compound & symmetry & case & theory & calculated VBM–CBM gap [eV] \\
\hline
BaRa2PbF8 (barium radium lead fluoride) & P4/mmm & - & PBE0-1/3+SOC & 7.58 \\
Ba2PdO4 (barium palladium oxide) & Cmmm & - & HSE06 hybrid DFT & 1.71 \\
HgZn3S3Te & R3m & +1.6% uniaxial strain along [1-100], other dimensions held & r2SCAN meta-GGA & 0.00 \\
AsTe2 & C2/m & +4.5% shear, axes [001] and [010] & PBEsol+D3(BJ) & 0.00 \\
RbInW2O8 (rubidium indium tungsten oxide) & P-3m1 & - & GW (G₀W₀@r2SCAN) & 6.91 \\
MnTiF6 (manganese titanium fluoride) & Fm-3m & - & HSE06 hybrid DFT & 3.98 \\
Rb2NaLiS2 (rubidium sodium lithium sulfide) & P-4m2 & lattice fixed to that of K2NaLiS2 & DD-PBE0 & 4.92 \\
NaYAs2O7 & C2 & +1% strain applied along the [100] axis & DFT-LDA & 3.68 \\